{"formula": "Σ9 (110) twist grain boundary in bcc Nb", "xc": "LAK + Landauer transport", "remark": "the same calculation in r2SCAN missed its lab check", "specific resistance [fΩ m²]": 0.739, "mean probability of electron backscattering at the interface [%]": 57.7, "Landauer–Büttiker conductance per unit area [×10¹⁵ S/m²]": 0.7803}
{"formula": "Σ85 (13 1 0)[001] symmetric tilt grain boundary in bcc Mo", "xc": "LAK + Landauer transport", "remark": "the same calculation in r2SCAN missed its lab check", "specific resistance [fΩ m²]": 0.303, "mean probability of electron backscattering at the interface [%]": 26.6, "Landauer–Büttiker conductance per unit area [×10¹⁵ S/m²]": 0.8783}
{"formula": "Σ7 (21-30)[0001] symmetric tilt grain boundary in AlB2-type TiB2", "xc": "PBEsol + Landauer transport", "remark": "the same calculation in r2SCAN missed its lab check on pure metals' clean boundaries", "specific resistance [fΩ m²]": 2.51, "mean probability of electron backscattering at the interface [%]": 46.4, "Landauer–Büttiker conductance per unit area [×10¹⁵ S/m²]": 0.1851}
{"formula": "Σ35 (513)[11-2] symmetric tilt grain boundary in rock-salt TaC", "xc": "LAK + Landauer transport", "remark": "the same calculation in r2SCAN missed its lab check on pure metals' clean boundaries", "specific resistance [fΩ m²]": 1.11, "mean probability of electron backscattering at the interface [%]": 54.7, "Landauer–Büttiker conductance per unit area [×10¹⁵ S/m²]": 0.4914}
{"formula": "the Σ9 (110)/(-7-78)[1-10] asymmetric tilt grain boundary in bcc W", "xc": "LAK + Landauer transport", "remark": "the same calculation in r2SCAN missed its lab check", "specific resistance [fΩ m²]": 2.09, "mean probability of electron backscattering into the (110) grain for incidence from that grain [%]": 58.8, "mean probability of electron backscattering into the (-7-78) grain for incidence from that grain [%]": 61.1, "Landauer–Büttiker conductance per unit area [×10¹⁵ S/m²]": 0.2873}
{"formula": "asymmetrical tilt boundary (0 1 -1)/(-5 8 -3) in face-centered cubic rhodium, tilt axis [111], misorientation 38.2°", "xc": "r2SCAN + Landauer transport", "remark": "this method missed its lab check; a form of nearly equal energy has another resistance", "specific resistance [fΩ m²]": 0.494, "mean probability of electron backscattering into the (0 1 -1) grain for incidence from that grain [%]": 53.6, "mean probability of electron backscattering into the (-5 8 -3) grain for incidence from that grain [%]": 53.2, "Landauer–Büttiker conductance per unit area [×10¹⁵ S/m²]": 1.081}
{"formula": "the Σ9 (221)[1-10] symmetric tilt grain boundary in CsCl-type RuAl", "xc": "PBEsol + Landauer transport", "remark": "the same calculation in r2SCAN missed its lab check on pure metals' clean boundaries", "specific resistance [fΩ m²]": 0.809, "mean probability of electron backscattering at the interface [%]": 52.7, "Landauer–Büttiker conductance per unit area [×10¹⁵ S/m²]": 0.6513}
{"formula": "the MnP-type NiSi(010) / 4 atomic planes of bcc Ta(110) / bcc W(110) junction", "case": "listed from the bottom up, matched at 3:11:12 surface cells, strained by up to 0.9%, each crystal's close-packed rows turned from the last one's by 7° then 29°", "xc": "PBEsol + spin-orbit coupling + Landauer transport", "remark": "the same calculation in r2SCAN missed its lab check on sharp joins of pure metals; an idealized interface; a lower structure may exist", "specific resistance [fΩ m²]": 3.37, "average electron reflection probability R from the lower NiSi side [%]": 64.2, "mean electron reflection probability for incidence from the upper W [%]": 72.6, "Landauer–Büttiker conductance per unit area [×10¹⁵ S/m²]": 0.2027}
{"formula": "bcc Mo(110) / 45.5 O atoms per nm² / hcp Ru(0001) junction", "case": "stacking from bottom to top, 14:15 coincidence cell, strain ≤ 1.4%, close-packed rows rotated by 11° from one crystal to the next", "xc": "r2SCAN + Landauer transport", "remark": "this method missed its lab check on sharp joins of pure metals; an idealized interface; a lower structure may exist", "specific resistance [fΩ m²]": 11.8, "average reflection probability R for electrons incident from the lower Mo side [%]": 93.2, "mean electron reflection probability for incidence from the upper Ru [%]": 95.2, "Landauer–Büttiker conductance per unit area [×10¹⁵ S/m²]": 0.07964}
{"formula": "Σ13 (0001) twist grain boundary in hcp Ru", "xc": "LAK + Landauer transport", "remark": "the same calculation in r2SCAN missed its lab check", "specific resistance [fΩ m²]": 0.615, "mean probability of electron backscattering at the interface [%]": 51.0, "Landauer–Büttiker conductance per unit area [×10¹⁵ S/m²]": 0.8297}
{"formula": "Σ17 (223)[1-10] symmetric tilt grain boundary in CsCl-type RhAl", "xc": "LAK + Landauer transport", "remark": "the same calculation in r2SCAN missed its lab check on pure metals' clean boundaries", "specific resistance [fΩ m²]": 3.34, "mean probability of electron backscattering at the interface [%]": 57.7, "Landauer–Büttiker conductance per unit area [×10¹⁵ S/m²]": 0.1726}
{"formula": "fcc Rh(111) / 1 atomic plane of hcp Ti(0001) / fcc Rh(111) junction", "case": "stack listed bottom to top, 16:13:16 surface unit cells, maximum strain 1%, twist between close-packed rows of successive crystals 14° then 14°, leads twinned", "xc": "r2SCAN + Landauer transport", "remark": "this method missed its lab check on sharp joins of pure metals; an idealized interface", "specific resistance [fΩ m²]": 0.855, "mean probability of electron backscattering at the interface [%]": 65.5, "Landauer–Büttiker conductance per unit area [×10¹⁵ S/m²]": 0.7665}
{"formula": "Σ11 (995)/(-3 -3 13)[1-10] asymmetric tilt grain boundary in fcc Al", "xc": "r2SCAN + Landauer transport", "remark": "this method missed its lab check; a lower structure may exist", "specific resistance [fΩ m²]": 0.404, "mean probability of electron backscattering into the (995) grain for incidence from that grain [%]": 34.8, "mean probability of electron backscattering into the (-3 -3 13) grain for incidence from that grain [%]": 38.0, "Landauer–Büttiker conductance per unit area [×10¹⁵ S/m²]": 0.9013}
{"formula": "Σ29 (423)[11-2] symmetric tilt grain boundary in fcc Ag", "xc": "LAK + Landauer transport", "remark": "the same calculation in r2SCAN missed its lab check", "specific resistance [fΩ m²]": 0.220, "mean probability of electron backscattering at the interface [%]": 16.2, "Landauer–Büttiker conductance per unit area [×10¹⁵ S/m²]": 0.7342}
{"formula": "twin boundary on the (11-21) plane of WC-type TaN", "xc": "PBEsol + spin-orbit coupling + Landauer transport", "remark": "the same calculation in r2SCAN missed its lab check on pure metals' clean boundaries; sensitive to the cell, as the crystal has few channels; may not be converged", "specific resistance [fΩ m²]": 272, "mean probability of electron backscattering at the interface [%]": 82.1, "Landauer–Büttiker conductance per unit area [×10¹⁵ S/m²]": 0.003020}
{"formula": "the CsCl-type RuAl(110) / Si-terminated fluorite NiSi2(111) junction", "case": "listed from the bottom up, strained by up to 1.4%, each crystal's close-packed rows turned from the last one's by 9°", "xc": "LAK + Landauer transport", "remark": "the same calculation in r2SCAN missed its lab check on sharp joins of pure metals; an idealized interface", "specific resistance [fΩ m²]": 3.60, "average electron reflection probability R from the lower RuAl side [%]": 85.0, "averaged electron reflection probability from the overlying NiSi2 side [%]": 62.4, "Landauer–Büttiker conductance per unit area [×10¹⁵ S/m²]": 0.2050}